Ru3Ni2Al5 (P2/m)
functional: DFT (LDA)
density of states within about 0.4 eV of the Fermi energy: 0.314 states/eV per atom

LaPt2ZnSi (P4/nmm), Vac_La^{×} center, 30-atom cell
functional: DFT-HSE06
density of states within about 0.4 eV of the Fermi energy: 0.497 states/eV per atom